Within PBE0-D3(BJ)//ωB97X-D3(BJ), the gas-phase reaction SiCl3(CH2CH2CH3) + SiH(OSiH3)3 → Si(OSiH3)3(SiCl2(CH2CH2CH3)) + HCl (second reactant: a molecular model of a hydride; surface modeled: silica) (remark: not checked against measurements) is found to have a molar reaction enthalpy Δ_rH at T = 298 K of 90.2 kJ/mol.
Within PBE0-D3(BJ), the gas-phase reaction IrF5 + H2 → IrHF4 + HF (remark: not checked against measurements; spin-orbit coupling is treated only roughly; a ground state's spin is unsure) is found to have a ΔH(298 K) of reaction of -167.8 kJ/mol and a reaction entropy ΔS_r (298 K, 1 bar) of 16 J/(mol K).
the gas-phase reaction AlCl3 + NH3 → AlCl2(NH2) + HCl was studied in ωB97M(2)//PBE0-D3(BJ) (remark: not checked against measurements), where its ΔH(298 K) of reaction equals 49.2 kJ/mol.
the gas-phase reaction TaCl4(NiPr2) → TaCl4(NHiPr) + propene was studied in PBE0-D3(BJ) (remark: not checked against measurements), where its ΔH(298 K) of reaction equals 77.6 kJ/mol and its reaction entropy ΔS_r (298 K, 1 bar) equals 196 J/(mol K).
Within PW6B95-D3(BJ)//ωB97X-D3(BJ), gas-phase ligand exchange between SiBr4 and BH3 to form SiHBr3 and BH2Br (remark: not checked against measurements) is found to have a molar reaction enthalpy Δ_rH at T = 298 K of -10.9 kJ/mol.
the gas-phase ligand exchange Pt(acac)2 + AlH(CH3)2 → PtH(acac) + Al(acac)(CH3)2 (acac: acetylacetonate) was studied in PBE0-D3(BJ)//ωB97X-D3(BJ) (remark: not checked against measurements), where its molar reaction enthalpy Δ_rH at T = 298 K equals -93.5 kJ/mol.
Mo(CO)5 + CH3CH2I → Mo(C2H5)I(CO)5 (gas phase, oxidative addition) was studied in r2SCAN-D4//ωB97X-D3(BJ) (remark: the same calculation in ωB97M-V missed its lab check on transition metals' reaction enthalpies; a species has a lower, rearranged form), where its molar reaction enthalpy Δ_rH at T = 298 K equals -33.2 kJ/mol.
gas-phase ligand exchange between Ir(CH2CHCH2)(CO)3 and AlH3 to form IrH(CO)3 and AlH2(CH2CHCH2) was studied in PW6B95-D3(BJ)//ωB97X-D3(BJ) (remark: not checked against measurements), where its molar reaction enthalpy Δ_rH at T = 298 K equals -21.7 kJ/mol.
the gas-phase reaction Si(CH3)3(OCH3) + cyclo[OSiH2OSiH2] → Si(CH3)3(OSiH2OSiH2OCH3) (second reactant: a molecular model of a siloxane ring of two Si; surface modeled: silica) was studied in PW6B95-D3(BJ)//ωB97X-D3(BJ) (remark: not checked against measurements), where its molar reaction enthalpy Δ_rH at T = 298 K equals -151.9 kJ/mol.
the gas-phase reaction Y(NEtMe)3 + H2O → Y(NEtMe)2(OH) + HNEtMe was studied in r2SCAN-D4//PBE0-D3(BJ) (remark: not checked against measurements), where its ΔH(298 K) of reaction equals -70.8 kJ/mol.
the gas-phase reaction GeI4 + NH3 → GeI3(NH2) + HI was studied in ωB97M-V//PBE0-D3(BJ) (remark: not checked against measurements), where its ΔH(298 K) of reaction equals 59.4 kJ/mol, its Δ_rG (298 K, 1 bar) equals 52 kJ/mol, its Δ_rG (500 K, 1 bar) equals 45 kJ/mol and its Δ_rG (700 K, 1 bar) equals 37 kJ/mol.
Within ωB97M(2)//PBE0-D3(BJ), the gas-phase reaction AlH2(SH) → AlH + H2S (remark: not checked against measurements) is found to have a ΔH(298 K) of reaction of 225.4 kJ/mol.
the gas-phase reaction AlCl3 + H2S → AlCl2(SH) + HCl was studied in r2SCAN-D4//PBE0-D3(BJ) (remark: not checked against measurements), where its ΔH(298 K) of reaction equals 40.4 kJ/mol.
the gas-phase reaction AlH2(EtCp) → AlH2 + EtCp was studied in ωB97M-V//PBE0-D3(BJ) (remark: not checked against measurements), where its enthalpy change for the reaction at 298 K equals 345.5 kJ/mol.
Within CCSD(T)//PBE0-D3(BJ), the gas-phase reaction Zn(OMe)2 + H2O → Zn(OH)(OMe) + MeOH (remark: not checked against measurements) is found to have a ΔH(298 K) of reaction of -4.1 kJ/mol.
the gas-phase reaction CH2CHCHCCH2 → CH2CHCHCCH + H was studied in ωB97M(2)//PBE0-D3(BJ), where its enthalpy change for the reaction at 298 K equals 349.6 kJ/mol.
Within CCSD(T)//PBE0-D3(BJ), the gas-phase reaction Al(CH3CH(CH2)CH3)F2 → AlF2 + CH3CH(CH2)CH3 (remark: not checked against measurements) is found to have an enthalpy change for the reaction at 298 K of 338.4 kJ/mol.
Within ωB97M(2)//PBE0-D3(BJ), the gas-phase reaction AlEt3 + H2S → AlEt2(SH) + C2H6 (remark: not checked against measurements) is found to have a ΔH(298 K) of reaction of -133.6 kJ/mol.
Within r2SCAN+rVV10//PBE0-D3(BJ), the gas-phase reaction Co(CO)3(NO) → Co(CO)3 + NO (remark: not checked against measurements) is found to have an enthalpy change for the reaction at 298 K of 266.0 kJ/mol.
the gas-phase reaction TaI5 + NH3 → TaI4(NH2) + HI was studied in CCSD(T)//PBE0-D3(BJ) (remark: not checked against measurements), where its ΔH(298 K) of reaction equals 16.3 kJ/mol.
the gas-phase ligand exchange MoF5 + Zn(C2H5)2 → Mo(C2H5)F4 + Zn(C2H5)F was studied in ωB97M-V//ωB97X-D3(BJ) (remark: not checked against measurements), where its molar reaction enthalpy Δ_rH at T = 298 K equals -50.9 kJ/mol, its reaction free energy ΔG at 100 °C and 1 bar equals -50.5 kJ/mol, its reaction free energy ΔG at 200 °C and 1 bar equals -51.0 kJ/mol, its reaction free energy ΔG at 300 °C and 1 bar equals -51.6 kJ/mol and its reaction free energy ΔG at 400 °C and 1 bar equals -52.3 kJ/mol.
the gas-phase reaction ZnF2 + H2S → ZnF(SH) + HF was studied in r2SCAN-D4//PBE0-D3(BJ) (remark: not checked against measurements), where its ΔH(298 K) of reaction equals -32.6 kJ/mol.
Within ωB97M(2)//PBE0-D3(BJ), the gas-phase reaction ZnI2 + H2O → ZnI(OH) + HI (remark: not checked against measurements) is found to have a ΔH(298 K) of reaction of 111.7 kJ/mol.
Within rev-vdW-DF2//PBE0-D3(BJ), the gas-phase reaction Al(hfac)(CH3)2 → Al(CH3)2 + hfac (hfac: hexafluoroacetylacetonate) (remark: not checked against measurements) is found to have an enthalpy change for the reaction at 298 K of 561.0 kJ/mol.
the protonolysis reaction IrF6(g) + N2H4(g) → Ir(NH2NH)F5(g) + HF(g) was studied in ωB97M-V//ωB97X-D3(BJ) (remark: this method missed its lab check on transition metals' reaction enthalpies; spin-contaminated; strong spin-orbit coupling is left out), where its molar reaction enthalpy Δ_rH at T = 298 K equals -240.8 kJ/mol, its reaction free energy ΔG at 100 °C and 1 bar equals -240.7 kJ/mol, its reaction free energy ΔG at 200 °C and 1 bar equals -240.8 kJ/mol, its reaction free energy ΔG at 300 °C and 1 bar equals -241.1 kJ/mol and its reaction free energy ΔG at 400 °C and 1 bar equals -241.6 kJ/mol.
the gas-phase oxidative addition Ru(C6H6) + Si2H6 → Ru(C6H6)(SiH3)2 was studied in r2SCAN-D4//ωB97X-D3(BJ) (ωB97X-V for some structures) (remark: the same calculation in ωB97M-V missed its lab check on transition metals' reaction enthalpies; a species has a lower, rearranged form; the bond is only partly broken in the product; a species is a high-lying triplet, not what would really form), where its molar reaction enthalpy Δ_rH at T = 298 K equals -182.2 kJ/mol.
the gas-phase reaction RuO4 + Si(NH2)4 → RuO3(NHSi(NH2)3)(OH) (second reactant: a molecular model of an amino group; surface modeled: silicon nitride) was studied in PW6B95-D3(BJ)//ωB97X-D3(BJ) (remark: not checked against measurements; a species has a lower, rearranged form), where its molar reaction enthalpy Δ_rH at T = 298 K equals 78.1 kJ/mol.
the gas-phase reaction Rh(C2H4)2Cp → Rh(C2H4)Cp + C2H4 was studied in ωB97M(2)//PBE0-D3(BJ) (remark: not checked against measurements), where its enthalpy change for the reaction at 298 K equals 181.3 kJ/mol.
the gas-phase reaction cyclo[C(CH(CH3)2)CH2CH2CH(CH3)CH2CH] → cyclo[C(C(CH2)(CH3))CH2CH2CH(CH3)CH2CH] + H2 was studied in PBE0-D3(BJ) (remark: not checked against measurements), where its enthalpy change for the reaction at 298 K equals 118.6 kJ/mol and its reaction entropy ΔS at T = 298 K and p = 1 bar equals 118 J/(mol K).
Within ωB97M-V//ωB97X-D3(BJ), the gas-phase oxidative addition Rh(MeCp) + H2 → RhH2(MeCp) (remark: this method missed its lab check on transition metals' reaction enthalpies) is found to have a molar reaction enthalpy Δ_rH at T = 298 K of -114.7 kJ/mol, a reaction free energy ΔG at 100 °C and 1 bar of -64.0 kJ/mol, a reaction free energy ΔG at 200 °C and 1 bar of -50.1 kJ/mol, a reaction free energy ΔG at 300 °C and 1 bar of -36.2 kJ/mol and a reaction free energy ΔG at 400 °C and 1 bar of -22.2 kJ/mol.
Within ωB97M-V//ωB97X-D3(BJ), the gas-phase protolysis Al(CH3)3 + HN(CH3)2 → Al(N(CH3)2)(CH3)2 + CH4 is found to have a molar reaction enthalpy Δ_rH at T = 298 K of -100.1 kJ/mol, a reaction free energy ΔG at 100 °C and 1 bar of -86.0 kJ/mol, a reaction free energy ΔG at 200 °C and 1 bar of -82.4 kJ/mol, a reaction free energy ΔG at 300 °C and 1 bar of -78.8 kJ/mol and a reaction free energy ΔG at 400 °C and 1 bar of -75.2 kJ/mol.
Within PBE0-D3(BJ), the gas-phase reaction SiMe3(NHSiMe3) + H2O → SiMe2(NHSiMe3)(OH) + CH4 is found to have a ΔH(298 K) of reaction of -104.6 kJ/mol and a reaction entropy ΔS_r (298 K, 1 bar) of -7 J/(mol K).